| Formula | Symmetry | Case | Theory | Remark | Result |
|---|---|---|---|---|---|
| AlCr2B2 MAB phase | - | Cd atom occupying an Al lattice site (Cd_Al), ε_biaxial = +1%, strain plane (100) in the ordered-cell basis, doping level 1/5 | DFT (r2SCAN) | - | density of states within about 0.4 eV of the Fermi energy 0.587 states/eV per atom |
| Zn5Cd | P-6m2 | In atom occupying a Zn lattice site (In_Zn) (site 3 of 3), site fraction 1/20 | DFT (r2SCAN) | - | density of states within about 0.4 eV of the Fermi energy 0.280 states/eV per atom |
| Sn2Si4C5Ge | Cm | B substituting for Si (site 3 of 4), 25% B | DFT-PBEsol | doubtful | density of states within about 0.4 eV of the Fermi energy 0.070 states/eV per atom |
| NbTa3S8 | C2/m | - | PBE+D3(BJ) | - | density of states within about 0.4 eV of the Fermi energy 0.446 states/eV per atom |
| MoW2NbS8 | Pmm2 | neutral Nb antisite on the S site (Nb_S) (next to 2 Mo and 1 W), supercell of 24 atoms | GFN1-xTB (tight binding) | - | density of states within about 0.4 eV of the Fermi energy 0.589 states/eV per atom |
| BiSb3Te6 | Cm | neutral Bi-on-Te antisite (site 2 of 6), 30-atom cell | PBE+D4 | doubtful: the average over energy may be far from the value at the Fermi level itself, and can even change the other way | density of states within about 0.4 eV of the Fermi energy 0.244 states/eV per atom |
| L12 Cu3Pd | Pm-3m | Zn atom occupying a Pd lattice site (Zn_Pd), site fraction 1/8 | DFT-PBE | - | density of states within about 0.4 eV of the Fermi energy 0.318 states/eV per atom |
| PdTeSe | P213 | - | DFT-PBEsol | - | density of states within about 0.4 eV of the Fermi energy 0.536 states/eV per atom; PdTe2–PdSe2 mixing energy (Pa-3 endmembers as reference) -4.575 meV per atom |